TASK on r2SCAN geometries gives GaP (F-43m) with Be on 1.56% of the Ga sites (3.9×10²⁰ cm⁻³) (periodic array of neutral dopants, at the undoped r2SCAN lattice, no spin-orbit coupling) (remark: not checked against measurements) a Fermi level below the valence band edge of 0.144 eV and a Fermi level below the conduction band edge of 2.502 eV.

DFT (r2SCAN) predicts that a Ga atom (bonded to 5 O; 2.73 Å from the defect) at interstitial H (charge -1; as H on metal; nearest metals In at 1.7 Å, Ga at 2.7 Å, In at 2.8 Å, Ga at 2.8 Å and Ga at 3.4 Å) in a-InGaO (In:Ga = 1:1) (remark: not checked against measurements; a learned potential made the glass; usually not the lowest form at this charge; without the cell's charged background, about 0.2 eV higher per unit of positive charge; with the core hole its sign may differ) has an initial-state Ga 1s binding-energy shift (relative to its element's mean in the defect-free film) of -0.02 eV and an initial-state Ga 1s binding-energy shift (relative to the same atom without the defect) of 0.20 eV.